First-principles data

crystal & space group & functional & density [g/cm³] & energy above competing phases [meV/atom] & cohesive energy [eV/atom] & states at Fermi level [per eV per atom] \\
\hline
Au4 Ca1 Mg1 & F-43m & r²SCAN & 11.71 & 138 & 3.39 & 0.49 \\